r2SCAN+rVV10 gives a surface Hf atom (bonded to 6 O, and to S of the adsorbate; 1.4 Å below the adsorbate-free surface's top heavy atom) beside intact adsorbed thiophene on clean m-HfO₂(1̄11) (adsorbed at an areal density of 0.76/nm²) a smallest bonded Hf–O distance of 2.05 Å, a maximum bond distance r_max(Hf–O) of 2.15 Å and a hafnium–sulfur bond distance to the adsorbate of 3.07 Å.